{"formula": "PdZrS2", "sg": "P3m1, trigonal", "xc": "r²SCAN+rVV10", "net magnetic moment [μB per atom]": 0.00}
{"formula": "CuZnP", "sg": "F-43m", "xc": "HSE06, on the structure from r²SCAN, of the electrons alone, at long wavelengths", "refractive index in HSE06": 3.832, "birefringence in HSE06": 0.000}